r2SCAN+rVV10 predicts that Ge11Sb10Te79 glass (remark: a learned potential made the glass) has a mass density of 5.655 g/cm^3, a tensile modulus of 20.052 GPa, a CN_avg of 2.510, an average bond distance of 2.791 Å and an E_form of 0.072 eV/atom.
r2SCAN+rVV10 predicts that Ge13Se87 glass (remark: a learned potential made the glass) has a harmonic heat capacity at 500 K of 0.313 J/g·K and a harmonic heat capacity at 600 K of 0.315 J/g·K.